r2SCAN ΔSCF on r2SCAN+rVV10 geometries run on (2×1)-reconstructed Ge(100) surface with one Ge–OH and one Ge–H per dimer, all Ge–OH on the same side of the row, C atom (in C5H2F6O2; bonded to O and 2 C, and to O of the surface) of reacted hexafluoroacetylacetone (enol) (turned into C5H3F6O3 (with OH from the slab, on Ge)), adsorbed at a surface density of 0.78 × 10¹⁴ per cm² (remark: its lab check passed, but had no case like this; other products may be lower) finished: core-level C 1s binding energy (from the vacuum level of the adsorbate-free surface, calibrated to one measured line) = 293.12 eV
rev-vdW-DF2 run on CH2CHCHCH2 on Rh(100), surface cell area 1.16 nm² finished: work function (3.4 per nm²) = 4.10 eV, mean Bader charge per adsorbate (3.4 per nm²) = -0.27 e
r2SCAN run on 2H-MoS2 in P6_3/mmc, Se-H pair (Se_S–H_i), 2H polytype, at the measured lattice, charge +1, C3v symmetry, local vibrational mode: the highest of 2, mainly a stretch of S-H finished: anharmonic fundamental wavenumber (along this mode alone) = 2310 cm-1, anharmonic first-overtone wavenumber = 4463 cm-1, anharmonic fundamental wavenumber (with D in place of H) = 1690 cm-1, anharmonic H/D wavenumber ratio = 1.367, anharmonic change of the wavenumber (from the harmonic one) = -6.1 %
ωB97M-V/SMD//B3LYP-D4 run on first intermediate in the cleavage of the Si–N bond of the SiCN cluster model SiF3-NHCH3 by HF in aqueous solution, 3 further explicit waters, etchant at 1 mol/L, associative path; at this point: adduct finished: Si-N Wiberg bond order (bond to the leaving group) = 0.74, intrinsic atomic orbital charge on the central Si = 2.00 e, intrinsic atomic orbital charge on the leaving N = -0.86 e
PBEsol run on AlNTi2 in P6_3/mmc, MAX phase, relaxed shear along [1-100] on (0001) finished: true shear stress (at 13.1% shear strain) = 11.8 GPa, true shear stress (at 14% shear strain) = 11.0 GPa
r2SCAN+rVV10 run on amorphous SiOCN network in which 11% of the atoms are hydrogen (simulation cell Si40O40N18C10H14), reaction Si-O + H2S → Si-SH + H-O of one molecule with one Si-O bond, attack at the Si of one SiO3N1 unit, 1.62 Å bond taken as typical, leaving O shared by 2 Si with a bridging angle of 120° (remark: the glass is a bond-switching model; the attacked bond doesn't fully break) finished: zero-point correction to the transition-state energy (relative to the free gas and the empty glass) = 0.10 eV, zero-point correction to the reaction energy (from the free gas and the empty glass) = 0.15 eV
r2SCAN on HSE06 geometries run on beta-N4Si3, Hg replacing Si, charge +1, spin 3/2, about C1 symmetry, nucleus: Si with 4 N at 1.71 to 1.74 Å, 1.74 Å from the atom with the most spin, the lower in isotropic coupling's size of 2 such (remark: the ground state is unsure) finished: net spin on the atom (in its Voronoi cell) = 0.002 electrons
HSE06 run on ordered Hf0.5Zr0.5O2 in Pc, Ti-Y pair (Ti_Hf–Y_Hf), polar orthorhombic phase, Hf and Zr in alternate (001) planes, charge 0, spin 1/2, about C1 symmetry, nucleus: O with 1 Hf at 2.13 Å, 1 Ti at 2.14 Å, 1 O at 2.26 Å and 1 Zr at 2.27 Å, with the most spin (remark: a lower, rearranged state exists) finished: isotropic ¹⁷O hyperfine coupling a = -61.2 MHz, axial ¹⁷O hyperfine coupling b (A∥ = a + 2b) = -95.8 MHz, quadrupole coupling eQVzz/h of ¹⁷O = -9.41 MHz, field-gradient asymmetry η = 0.06, net spin on the atom (in its Voronoi cell) = 0.612 electrons, net s spin on the atom (in its PAW sphere) = 0.012 electrons
CCSD(T)//ωB97X-D3(BJ) run on gas-phase dissociation Co(NH2)(chd) → Co(NH2) + chd, chd: 1,3-cyclohexadiene (remark: not checked against measurements; a ground state's spin is unsure; spin-contaminated) finished: bond dissociation energy at 0 K = 2.20 eV
DD-PBE0 on HSE06 geometries run on rutile SnO2 in P42/mnm, Zn on Sn's site next to Zn on Sn's site, charge -3, spin 1/2, about Cs symmetry, nucleus: O with 1 Sn at 2.10 Å and 2 Zn at 2.15 to 2.21 Å, with the most spin finished: isotropic ¹⁷O hyperfine coupling a = -48.2 MHz, axial ¹⁷O hyperfine coupling b (A∥ = a + 2b) = -136 MHz, quadrupole coupling eQVzz/h of ¹⁷O = -14.7 MHz, net spin on the atom (in its Voronoi cell) = 0.945 electrons
r2SCAN run on amorphous multicomponent oxide with In, Ga and Zn cations in a mole ratio of 2:1:2, In atom (with a share of the trapped electrons; neighbours O at 2.21, 2.22, 2.34 and 2.64 Å; nearest metal Ga at 3.09 Å; 1.89 Å from the defect) at an O vacancy (charge 0; the missing O was bonded to 2 In and 1 Zn; nearest metals In at 1.9 Å, Zn at 2.3 Å, Zn at 2.6 Å, In at 2.7 Å and Zn at 3.2 Å) (remark: not checked against measurements; a learned potential made the glass; it may ionize in a larger cell; with the core hole its sign may differ) finished: initial-state In 1s binding-energy shift (relative to its element's mean in the defect-free film) = 0.12 eV, initial-state In 1s binding-energy shift (relative to the same atom without the defect) = -0.02 eV
PBEsol ΔSCF on HSE06 geometries run on SiO2-covered Si(111), Si atom (bonded to 1 H at 1.47 Å and 3 O at 1.63 to 1.65 Å; 1.6 Å from the defect's centre; 2.6 Å into the amorphous SiO2 from the interface) at an O dangling bond (backed by one Si) (charge 0; spin moment 1 μB; 4.2 Å into the amorphous SiO2 from the interface) in a stack (remark: atoms' shifts narrowly missed their lab check; one small model of the interface; atoms move off their sites; the defect has rebonded away from its first site; the frozen core made Si's shifts 12% too large in test molecules) finished: initial-state part of the Si 2p shift (relative to the same atom without the defect) = 0.48 eV, final-state (screening) part of the Si 2p shift (relative to the same atom without the defect) = 0.80 eV